Neutral V_Fe in FeIr2 (space group P2_1/m) (24-atom cell) was studied in HSE12, where its density of states within about 0.4 eV of the Fermi energy equals 0.508 states/eV per atom, its spin polarisation near the Fermi level equals -1.48 %, its net spin magnetisation per cell equals 1.571 μ_B and its max. atomic spin moment ms equals 3.626 μ_B. AgPd4Sn (space group F-43m) was studied in GAM, where its density of states within about 0.4 eV of the Fermi energy equals 0.637 states/eV per atom. Neutral V_Ni (site 2 of 3) in Co5Ni3Si4 (space group Pm) (24-atom cell) was studied in r²SCAN, where its density of states within about 0.4 eV of the Fermi energy equals 0.772 states/eV per atom. Within r²SCAN, neutral V_O (next to 4 Eu) in europium stannate pyrochlore (44-atom cell) is found to have a density of states within about 0.4 eV of the Fermi energy of 0.267 states/eV per atom, a spin polarisation near the Fermi level of 100 %, a net spin magnetisation per cell of 50 μ_B and a max. atomic spin moment ms of 6.230 μ_B. Within r²SCAN, Sr3MgAl8 (space group R3m) (remark: doubtful) is found to have a density of states within about 0.4 eV of the Fermi energy of 0.506 states/eV per atom. Neutral Mg_Pd in Mg2Sc2Pd (space group I4/mmm) (25-atom cell) was studied in r²SCAN (remark: doubtful: the average over energy may be far from the value at the Fermi level itself, and can even change the other way), where its density of states within about 0.4 eV of the Fermi energy equals 0.707 states/eV per atom. Ni3Au2CuSn6 (space group P-3m1) was studied in r²SCAN, where its density of states within about 0.4 eV of the Fermi energy equals 0.408 states/eV per atom. Within r2SCAN+rVV10, Zn substituting for Mn in V6MnIn (space group Pm-3) (1 in 4) is found to have a density of states within about 0.4 eV of the Fermi energy of 1.015 states/eV per atom. Within GGA-PBEsol, Cd_Al (site 3 of 3) in Ca2Ag4Al5 (space group Fmmm) (1 in 15) is found to have a density of states within about 0.4 eV of the Fermi energy of 0.318 states/eV per atom. Within HSE, ordered Ta0.125Nb0.875As0.25P0.75 (space group Cm) is found to have a density of states within about 0.4 eV of the Fermi energy of 0.155 states/eV per atom. Within OFR2, K4W2OCl10 (space group Fmmm) is found to have a density of states within about 0.4 eV of the Fermi energy of 0.619 states/eV per atom. Li_Nb in A15 Nb3Ir (1 in 24) was studied in rev-vdW-DF2, where its density of states within about 0.4 eV of the Fermi energy equals 0.742 states/eV per atom. Neutral P_Cu in Eu3Cu2Zn2P4 (space group P-3m1) (33-atom cell) was studied in HSE12s, where its density of states within about 0.4 eV of the Fermi energy equals 0.079 states/eV per atom, its spin polarisation near the Fermi level equals 53.08 %, its net spin magnetisation per cell equals 63 μ_B and its max. atomic spin moment ms equals 6.954 μ_B. Within HISS, In_Sn (site 3 of 4) in La3Ru2Sn7 (space group P2/m) (1 in 14) is found to have a density of states within about 0.4 eV of the Fermi energy of 0.465 states/eV per atom. Within r2SCAN+D3(BJ), O_N (site 3 of 4) in Hf5Zr2C3N4 (space group Cm) (1 in 12) is found to have a density of states within about 0.4 eV of the Fermi energy of 0.234 states/eV per atom. Within r²SCAN, TaTi3Cu6Ga2 (space group Cm) is found to have a density of states within about 0.4 eV of the Fermi energy of 0.668 states/eV per atom, a spin polarisation near the Fermi level of -3.51 %, a max. atomic spin moment ms of 1.012 μ_B and a ΔH_mix relative to Ti2Cu3Ga (Cmmm) and Ta2Cu3Ga (Cmmm) of 11.04 meV atom⁻¹. Within HSE, neutral Ni_Ge (9-fold site) in Hf2TiNi4Ge4 (space group Immm) (33-atom cell) is found to have a density of states within about 0.4 eV of the Fermi energy of 0.325 states/eV per atom. Within HSE, Hf6NiTe2 (space group P31m) is found to have a density of states within about 0.4 eV of the Fermi energy of 0.466 states/eV per atom. Within r²SCAN, neutral V_In in Hf5In (space group P4/mmm) (24-atom cell) is found to have a density of states within about 0.4 eV of the Fermi energy of 1.060 states/eV per atom. Zr7ScPb8 (space group Cm) was studied in HSE, where its density of states within about 0.4 eV of the Fermi energy equals 0.357 states/eV per atom. PdAgTl2Cl6 (space group I4/m) was studied in r²SCAN, where its density of states within about 0.4 eV of the Fermi energy equals 0.228 states/eV per atom. A sheet of InSb2Se was studied in HSE, where its density of states within about 0.4 eV of the Fermi energy equals 0.381 states/eV per atom. Ce_Ti in anti-rutile dititanium nitride (25% Ce) was studied in TM, where its density of states within about 0.4 eV of the Fermi energy equals 1.140 states/eV per atom. YSc2Rh3 (space group P4/mmm) was studied in HSE, where its density of states within about 0.4 eV of the Fermi energy equals 0.298 states/eV per atom.